{"compound": "Ba3CaAl8", "space_group": "Pmma", "method": "r²SCAN", "magnetization M [Bohr magnetons per atom]": 0.00}
{"compound": "Ra4TiO6", "space_group": "Cmcm", "method": "r²SCAN", "compression modulus [GPa]": 72}
{"compound": "Cu3MoAsSe3", "space_group": "Cmc21", "method": "HSE06", "calculated minimum vertical gap between the valence and conduction bands [eV]": 1.55, "bandgap calculated with spin–orbit coupling (SOC) [eV]": 1.23}
{"compound": "LiInSe2", "space_group": "Fd-3m", "method": "r²SCAN", "shear elastic modulus [GPa]": 32, "Young's modulus [GPa]": 78}
{"compound": "ZnBeF4", "space_group": "I41/amd", "method": "HSE06", "calculated minimum vertical gap between the valence and conduction bands [eV]": 8.32}
{"compound": "NiGaGe", "space_group": "F-43m", "method": "r²SCAN", "enthalpy of formation [eV/atom]": -0.27}
{"compound": "AgZn2GaS4", "space_group": "I-42m", "method": "HSE06", "calculated bandgap energy [eV]": 2.72}
{"compound": "tetragonal tungsten bronze Ba3Nb5O15", "method": "r²SCAN", "enthalpy of formation [eV/atom]": -3.12}
{"compound": "BAsSe3", "space_group": "P21/c", "method": "r2SCAN+rVV10", "compression modulus [GPa]": 12}
{"compound": "Hf3Ni3Sb4(211) surface", "space_group": "I-43d", "system": "no spin", "method": "r²SCAN", "remark": "may be polar", "surface energy σ [J m⁻²]": 1.35}
{"compound": "Tl3AgI4", "space_group": "Pmmn", "system": "(001) surface", "method": "r2SCAN+rVV10", "surface energy σ [J m⁻²]": 0.25}
{"compound": "ScTaC2(10-14) surface", "space_group": "R-3m", "system": "slab: large", "method": "RPBE", "ΔE_H (RPBE) [eV]": -0.61}
{"compound": "NiZn3", "space_group": "I4/mmm", "system": "(112) surface, no spin", "method": "r²SCAN", "surface energy σ [J m⁻²]": 1.20}
{"compound": "Hf2NbC2(131) surface", "space_group": "C2/c", "method": "r²SCAN", "WF [eV]": 3.75}
{"compound": "Ba2La5As4S3", "space_group": "I4/mmm", "method": "r²SCAN", "volume per atom [Å^3/atom]": 30.0}
{"compound": "natisite-type Na2TiGeO5", "method": "r²SCAN", "E_ST (electron) [eV]": 0.99, "electron polaron level below the CBM [eV]": 2.11, "self-trapping energy of a metal- or metalloid-centered electron polaron [eV]": 0.99}
{"compound": "Ni3GaTe2", "space_group": "P63/mmc", "method": "r²SCAN", "magnetization M [Bohr magnetons per atom]": 0.02}
{"compound": "skutterudite Co2Ge3Te3", "method": "rev-vdW-DF2", "ρ [g/cm3]": 7.14, "energy relative to the most stable decomposition products [meV atom⁻¹]": -17}
{"compound": "MnGa2(100) surface", "space_group": "P-1", "method": "r²SCAN", "surface energy σ [J m⁻²]": 0.97}
{"compound": "HgAl2S4", "space_group": "P-42c", "method": "r2SCAN+rVV10", "ρ [g/cm3]": 4.05, "energy relative to the most stable decomposition products [meV atom⁻¹]": 27, "energy of cohesion [eV/atom]": 3.89, "experiment": "HgAl2S4 (tetragonal, chalcopyrite type, I-4): density 4.11 g/cm³ (X-ray density)"}
{"compound": "K2Ge2SiO7", "space_group": "P21", "method": "HSE06", "calculated bandgap energy [eV]": 5.07}
{"compound": "CaF2", "space_group": "Fm-3m", "method": "r2SCAN+rVV10", "magnetization M [Bohr magnetons per atom]": 0.00}
{"compound": "Ba6Ga10Al2O23(O2)", "space_group": "C2", "method": "r²SCAN", "shear elastic modulus [GPa]": 35, "Young's modulus [GPa]": 90}
{"compound": "YAl2", "space_group": "I41/amd", "system": "compare: structure", "method": "LDA against the same structure relaxed again", "E − E_ref (LDA, ref: lower-energy structure in the trial report) [meV atom⁻¹]": 150}
{"compound": "TaGa2", "space_group": "I4/mmm", "method": "r²SCAN", "enthalpy of formation [eV/atom]": 0.04}
{"compound": "Sc2TeO6", "space_group": "P321", "method": "r²SCAN", "magnetization M [Bohr magnetons per atom]": 0.00}
{"compound": "Ca7CuMg16F48", "space_group": "C2/m", "method": "r2SCAN0", "volume per atom [Å^3/atom]": 12.6}
{"compound": "CoNi2OsRh2IrPt3", "space_group": "P4mm", "method": "r²SCAN", "remark": "the magnetic order is undecided", "magnetization M [Bohr magnetons per atom]": 0.00}
{"compound": "CoNi2Se", "space_group": "P4/nmm", "method": "r²SCAN", "volume per atom [Å^3/atom]": 14.5}
{"compound": "BiB7O12", "space_group": "P1", "method": "HSE06", "calculated bandgap energy [eV]": 6.28}
{"compound": "Er2Pt9Ga3", "space_group": "Cmcm", "method": "r²SCAN", "ρ [g/cm3]": 16.51, "energy relative to the most stable decomposition products [meV atom⁻¹]": 12, "density of states at the Fermi level [per eV per atom]": 0.32}
{"compound": "Mg29Ga2Te32(001) surface", "space_group": "P-42m", "method": "r2SCAN+rVV10", "surface energy σ [J m⁻²]": 0.71}